PET-OMat-S (machine-learned potential) gives GaYN2 [P-6m2] a bulk elastic modulus of 127 GPa.

PBEsol predicts that Au2In [I4/mmm] (on the lattice of Au2Al) has a softest optical mode frequency at q = 0 (negative if unstable) of 128.7 cm^-1.